First-principles data

r2SCAN meta-GGA run on ZrTiSi [P4/nmm] finished: volume = 17.9 A^3/atom
DFT (PBEsol) run on Co6TiSi4 [P-6m2] finished: volume = 11.3 A^3/atom
r2SCAN meta-GGA run on La2PtO4 [I4/mmm] finished: volume = 15.2 A^3/atom
PET-OMat-S (machine-learned potential) run on In2GeS [Fdd2] finished: volume = 29.1 A^3/atom
HSE06 hybrid DFT run on SnPtO4 [Cmmm], +0.75% biaxial strain in the (100) plane finished: volume = 11.5 A^3/atom
PET-OMat-S (machine-learned potential) run on FeMo [P4/nmm] (remark: not the ground state) finished: volume = 13.7 A^3/atom
SevenNet-0 (machine-learned potential) run on TiGa2 [Cmmm] finished: volume = 15.9 A^3/atom
DFT (PBEsol) run on NiPtSi2 [Pmc21] finished: volume = 13.3 A^3/atom